DFT results

We ran r²SCAN on Ir2CuAl4 (R-3m) and found that its C11 is 306 GPa, its C12 is 136 GPa, its C13 is 102 GPa, its C33 is 280 GPa, its C44 is 64.6 GPa and its C14 is -1.8 GPa.
When YSc₂Cu₂ (Cmcm) is calculated with r²SCAN, the V/N is 20.0 Å3/atom.
When Ba₃Au₈ (Immm) is calculated with r²SCAN, the imaginary dielectric function ε2 (interband only) at 3 eV is 6.7 and the imaginary dielectric function ε2 (interband only) at 5 eV is 6.0.
We ran r²SCAN on BaAgO₂ (P4/mmm) and found that its bulk modulus B is 96 GPa.
We ran r²SCAN on Ba₂ScPd₃As₄ (P4̄m2) and found that its CIELAB lightness is 65, its colour parameter a* is 0.00, its b* (CIELAB color) is -4 and its C* value in CIELAB color space is 4.
We ran r²SCAN on Na₂MnCrSe₄ (P2/m) and found that its V/N is 21.1 Å3/atom.
When Fe₂Sn(PO₄)₃ (R3̄c) is calculated with r2SCAN+U, the G-modulus is 55.3 GPa, the Young's modulus is 146 GPa, the Poisson ratio is 0.32, the density ρ is 3.75 g/cm^3, the bulk modulus B is 134 GPa and the A^U is 0.11.
When Mg2AuZn6 (C2/m) is calculated with r²SCAN, the (ρλ)_max (worst transport axis) is 15.8 ×10⁻¹⁶ Ω m².
We ran r2SCAN+SOC on LaCrO₄Cl (C2/m) and found that its r2SCAN+SOC band gap is 2.00 eV.
When La₃Ru₂Sn₇ (Cmmm) is calculated with r²SCAN, the (ρλ)_max (worst transport axis) is 43.8 ×10⁻¹⁶ Ω m².
We ran GW (G₀W₀@r2SCAN) on Mg₃SeS₂ (Cc) and found that its calculated VBM–CBM gap is 5.08 eV.
We ran r2SCAN+U on Co₂F₅ (Cc) and found that its average QTAIM atomic volume of Co is 8.5 Å³ and its average QTAIM atomic volume of F is 12.9 Å³.
We ran r2SCAN+SOC on CsGaSnS₄ (P2₁/m) and found that its valence-band spin splitting Δv is 0.00 meV, its coefficient α of the SOC-induced valence-band spin splitting is 0.00 eV Å, its spin-orbit-induced spin splitting in the conduction band is 0.00 meV and its spin-splitting coefficient α for conduction electrons is 0.00 eV Å.
When Hf2FeRh (P4/mmm) is calculated with r²SCAN, the (ρλ)_max (worst transport axis) is 14.5 ×10⁻¹⁶ Ω m² and the charge-current spin polarization Pj is 52 %.
When La2PdAuGe2 (P-6m2) is calculated with r²SCAN, the bulk modulus B is 90 GPa.
When TlY(SeO₄)₂ (C2/m) is calculated with r²SCAN, the enthalpy of formation is -1.49 eV atom⁻¹.
When CsAu₂SbSe₄ (I222) is calculated with r2SCAN+rVV10, the closest Au–Se contact distance is 2.43 Å, the closest Sb–Se contact distance is 2.52 Å and the closest Cs–Se contact distance is 3.69 Å.
When Zn2Fe(PO4)2 (P-1) is calculated with r2SCAN+U, the C11 is 188 GPa, the C12 is 92.7 GPa, the C13 is 90.5 GPa, the C22 is 184 GPa, the C23 is 92.6 GPa and the C33 is 164 GPa.
We ran r2SCAN+SOC on NaMgBeF5 (C2/c) and found that its valence-band spin splitting Δv is 0.00 meV, its coefficient α of the SOC-induced valence-band spin splitting is 0.00 eV Å, its spin-orbit-induced spin splitting in the conduction band is 0.00 meV and its spin-splitting coefficient α for conduction electrons is 0.00 eV Å.
We ran r²SCAN on MoCr (Imma) and found that its Re εr at 633 nm wavelength is 4.3 and its optical dielectric constant (imaginary part, 633 nm) is 47.
When Gd₅Pd₂O₁₂ (C2/m) is calculated with r²SCAN, the V/N is 13.6 Å3/atom.
When Sr₄RhAg₂ (C2/m) is calculated with r²SCAN, the G-modulus is 11.9 GPa, the Young's modulus is 31.1 GPa, the Poisson ratio is 0.31, the density ρ is 4.71 g/cm^3, the bulk modulus B is 25.5 GPa and the A^U is 1.0.
We ran r2SCAN+U+rVV10 on Li₂SnVBr₆ (R3) and found that its 5s-projected electron count per Sn site in the occupied bands is 2.0, its tin 5s band centre (filled states only, valence band top at zero) is -5.35 eV, its 5p-projected electron count per Sn site in the occupied bands is 1.4, its 3d-projected electron count per V site in the occupied bands is 3.6, its vanadium 3d band centre (filled states only, valence band top at zero) is -0.81 eV and its 4p-projected electron count per Br site in the occupied bands is 5.5.
We ran r²SCAN on AgCuSc₂O₄ (P6̄m2) and found that its energy above hull (E_hull) is 59 meV atom⁻¹, its E_coh per atom is 5.82 eV atom⁻¹ and its density ρ is 5.10 g/cm^3.
We ran r²SCAN on Au3Ga2Bi2 (C2/m) and found that its Re εr at 633 nm wavelength is -11 and its optical dielectric constant (imaginary part, 633 nm) is 24.
We ran r²SCAN on ScHfB₄ (Immm) and found that its EFG tensor eigenvalue Vzz for Sc is 1.60 ×10²¹ V/m², its quadrupole asymmetry parameter for scandium is 0.12, its absolute value of the nuclear quadrupole coupling constant of scandium is 8.53 MHz, its highest ν_NQR(Sc) is 1.83 MHz, its EFG tensor eigenvalue Vzz for Hf is 8.66 ×10²¹ V/m² and its quadrupole asymmetry parameter for hafnium is 0.27.
We ran r²SCAN on B2 YIr (Pm3̄m) and found that its DOS at EF is 0.25 per eV per atom.
When Mg₂Hf₄Zr (Cmmm) is calculated with r²SCAN, the N_5d(EF) of Hf in states/(eV·Hf atom) is 0.70 and the N_4d(EF) of Zr in states/(eV·Zr atom) is 1.31.
When PbZrO3 (Cm) is calculated with r²SCAN, the 6s-projected electron count per Pb site in the occupied bands is 1.8, the lead 6s band centre (filled states only, valence band top at zero) is -5.56 eV, the 6p-projected electron count per Pb site in the occupied bands is 0.9, the lead 6p band centre (filled states only, valence band top at zero) is -2.87 eV, the 4d-projected electron count per Zr site in the occupied bands is 1.8 and the zirconium 4d band centre (filled states only, valence band top at zero) is -3.26 eV.
When Nb₆FeAs₂ (P6̄2m) is calculated with r²SCAN, the volume scaling exponent of the magnetic moment is 9.19 and the bulk modulus B is 189 GPa.
When Cs₂TlInI₆ (R3̄) is calculated with r2SCAN+rVV10, the V/N is 45.7 Å3/atom.
When Rb₂USb₃O₁₂ (R3̄m) is calculated with r²SCAN, the plasma frequency is 0.89 eV, the root-mean-square Fermi velocity is 1.13 ×10⁵ m/s, the ρ0λ product is 73.9 ×10⁻¹⁶ Ω m², the smallest intraband plasma frequency is 0.85 eV, the ħω_p (max) is 0.92 eV and the ρ × λ (best axis) is 68.8 ×10⁻¹⁶ Ω m².